formula & case & functional & remark & result \\
\hline
the gas-phase reaction MoO2Br2 + SiCl(OSiH3)3 → MoO2BrCl + SiBr(OSiH3)3 & second reactant: a molecular model of a chloride; surface modeled: silica & PBE0-D3(BJ)//ωB97X-D3(BJ) & not checked against measurements & activation enthalpy at 298 K relative to the separated reactants on the singlet surface 102.1 kJ mol⁻¹ \\
gas-phase reaction CH3CH2I → C2H4 + HI & - & ωB97M-V//PBE0-D3(BJ) & this method missed its lab check on main-group barriers & activation enthalpy at 298 K (one step) 228.4 kJ mol⁻¹ \\
bimolecular gas-phase abstraction step OH + AlH(CH$_3$)$_2$ → H$_2$O + Al(CH$_3$)$_2$ & - & ωB97M-V//ωB97X-D3(BJ) & this method missed its lab check on activation energies; the saddle lies below the separated products & activation enthalpy at 298 K relative to the separated reactants on the doublet surface -150.8 kJ mol⁻¹ \\
gas-phase reaction Hf(CH3)2Cp2 + SiF(OSiH3)3 → Hf(CH3)Cp2F + Si(CH3)(OSiH3)3 & second reactant: a molecular model of a fluoride; surface modeled: silica & PW6B95-D3(BJ)//ωB97X-D3(BJ) & not checked against measurements & activation enthalpy at 298 K relative to the separated reactants on the singlet surface 65.4 kJ mol⁻¹ \\